Crystal  Space group  Theory  Real part ε1 of the complex permittivity for 633 nm light  ε2 at 633 nm
Y2Pd4InSi3  #115  DFT (r2SCAN)  -5.0  12
Ta3V3Rh2  #155  DFT (r2SCAN)  -8.1  43
Mg2Ni3Sn2  R3m  DFT (r2SCAN)  -3.0  9.3
CaMnFeC2  #119  DFT (r2SCAN)  0.82  10
NbFeCo  #74  DFT (r2SCAN)  1.3  31
Ca2Ru2Ga3  C2/m  DFT (r2SCAN)  -4.0  16
Y2PdPt4Ga3  #115  DFT (r2SCAN)  -4.4  15
Hf3ZnC2  P63/mmc  DFT (r2SCAN)  -2.2  13
Mg2Ir2In  #127  DFT (r2SCAN)  10  26
HfPdZn11  #12  DFT (r2SCAN)  -3.7  21
CaNi2Zn10  #69  DFT (r2SCAN)  -10  21
TmCuAs2  #129  DFT (r2SCAN)  2.8  13
Ba3Mg8Ag3  Immm  DFT (r2SCAN)  -13  9.6
Ca2Ag4Al5  #71  DFT (r2SCAN)  -5.5  17
La2Rh8As  Amm2  DFT (r2SCAN)  -10  23
BaPdPtSb2  #139  r2SCAN+rVV10  1.8  13
Ba2Pt6ZnSn  #12  DFT (r2SCAN)  4.5  21
Ti2MnFe3  #194  DFT (r2SCAN)  -1.3  33
ZnIn9Bi2  #123  DFT (r2SCAN)  -35  22
YHf3Al8  R3m  DFT (r2SCAN)  6.2  33
La4AsNSe2  P2/m  r2SCAN+rVV10  4.0  1.3
Sc2Se  #12  DFT (r2SCAN)  4.2  13
Sc5Rh6Sn  #65  DFT (r2SCAN)  -2.1  13
TmTiGe  P4/nmm  DFT (r2SCAN)  12  16
Eu2NH  #166  DFT (r2SCAN)  2.5  2.0
Zr4TaRu5  #123  DFT (r2SCAN)  7.4  22
Y4AgTe3  Cmmm  r2SCAN+rVV10  0.66  7.8
Fe2CoPd3  #65  DFT (r2SCAN)  -7.2  25
SrNi2Ir  #59  DFT (r2SCAN)  -4.4  19
Y3IrPd2  #65  DFT (r2SCAN)  -5.6  9.8
Y3Mg2Ir3Zn  #38  DFT (r2SCAN)  -2.8  24
MgIn5S8  #216  DFT (r2SCAN)  4.7  0.11